First-principles data

formula	space group	system	theory	remark	result	measured
Ba3Sn2O7	I4/mmm	point defect O_i	r2SCAN with HSE06 band edges	further charges may be stable	number of unpaired electrons (q = +1) 1; number of unpaired electrons (q = 0) 0.00; number of unpaired electrons (q = -2) 0.00	-
rhombohedral Bi2Te3	R-3m	(0001) surface, ending in Te over Bi, from the bulk band edges	r2SCAN+rVV10	-	conduction band minimum below the vacuum level 4.48 eV	Bi2Te3 (R-3m): electron affinity 5.2 eV
scandium oxychloride (ScOCl)	Pmmn	point defect V_O	r2SCAN+rVV10 with HSE06 band edges	-	free-to-bound emission linewidth at 300 K (electron capture in charge state +2) 0.61 eV	-
MgZnSe2	P-4m2	point defect Zn_Se	DD-RSH-CAM	further charges may be stable	charge-state transition level (−/0) referenced to the VBM 3.44 eV; charge-state transition level (−/0) under the CBM 0.29 eV	-
2H-molybdenum sulfide selenide	-	point defect Mn_Mo	r2SCAN+rVV10 with HSE06 band edges	-	charge-state transition level (0/+) referenced to the VBM 0.06 eV; charge-state transition level (0/+) under the CBM 1.31 eV; charge-state transition level (−/0) referenced to the VBM 0.87 eV; charge-state transition level (−/0) under the CBM 0.49 eV; charge-state transition level (2−/−) referenced to the VBM 1.30 eV; charge-state transition level (2−/−) under the CBM 0.07 eV	-
NdRu2Ge2	I4/mmm	(103) face, Ru termination above Ge	r2SCAN meta-GGA	-	change in distance of the outermost Ru atoms from the slab midplane on relaxation -0.15 Å	-
TmN	Fm-3m	(110) surface, ending in TmN over TmN, from the bulk band edges	r2SCAN meta-GGA	4f levels left out	ionisation energy 3.33 eV	-
Si2(CN2)N2	Aea2	Si on N's site, site 8b at 0.03 0.09 0.06	HSE06 hybrid DFT	further charges may be stable	ZPL of the conduction-band-to-defect transition (initial charge state 0) 2.10 eV; dFC (electron capture, initial charge state 0) 0.69 eV; mean phonon energy ħω for electron capture at q = 0 118 meV; classical barrier height Eb for radiationless electron capture at defect charge 0 0.73 eV; photoluminescence peak energy for radiative recombination of a conduction-band electron with the defect in charge state 0 1.42 eV; free-to-bound emission linewidth at 300 K (electron capture in charge state 0) 0.68 eV	-